According to HSE06, a Ge-vacancy complex (V_Si–Ge_Si) in Si (charge -1, spin 3/2, about C3v symmetry, nucleus: Si with 3 Si at 2.35 to 2.37 Å and 1 Ge at 2.44 Å, 4.37 Å from the atom with the most spin, mean of 3 alike) (remark: the ground state is unsure; the isotropic part lacks core polarization) has a principal ²⁹Si hyperfine value (smallest in size) of -10.1 MHz, a principal ²⁹Si hyperfine value (middle in size) of -10.6 MHz and a principal ²⁹Si hyperfine value (largest in size) of -17.4 MHz.
At the HSE06 level, the vacancy-Si pair (V_N–Si_N) in β-Si3N4 (P63/m, #176) (charge -3, spin 1/2, on the N site with 3 Si at a mean 1.74 Å and the N site with 3 Si at a mean 1.74 Å, about C1 symmetry, nucleus: Si with 3 Si at 2.18 to 2.20 Å, part of the defect, 3.39 Å from the atom with the most spin) (remark: the isotropic part lacks core polarization) shows a principal ²⁹Si hyperfine value (smallest in size) of 18.2 MHz, a principal ²⁹Si hyperfine value (middle in size) of 19.8 MHz and a principal ²⁹Si hyperfine value (largest in size) of 26.7 MHz.
At the HSE06 level, the H-vacancy pair (H_i–V_C) in 3C-SiC (F-43m, #216) (3C polytype, charge 0, spin 1/2, about C2v symmetry, nucleus: Si with 3 C at 1.88 to 1.97 Å, 3.18 Å from the atom with the most spin, mean of 2 alike) (remark: the isotropic part lacks core polarization) shows a principal ²⁹Si hyperfine value (smallest in size) of 7.35 MHz, a principal ²⁹Si hyperfine value (middle in size) of 8.12 MHz and a principal ²⁹Si hyperfine value (largest in size) of 11.2 MHz.
At the HSE06 level, the N-C pair (N_O–C_Si) in α-quartz SiO2 (P3221, #154) (charge 0, spin 1/2, about C1 symmetry, nucleus: Si with 4 O at 1.61 to 1.64 Å, 3.62 Å from the atom with the most spin) (remark: the isotropic part lacks core polarization) shows a principal ²⁹Si hyperfine value (smallest in size) of -1.79 MHz, a principal ²⁹Si hyperfine value (middle in size) of -2.10 MHz and a principal ²⁹Si hyperfine value (largest in size) of -4.11 MHz.